## HoIn3 in Pm-3m, #221
phonons alone in r2SCAN, at 300 K results
mean free path of electrons at 300 K in r2SCAN, with any correction for spin-orbit coupling: 10.0 nm
phonon-limited resistivity at 300 K in r2SCAN, with any correction for spin-orbit coupling: 12.75 μΩ cm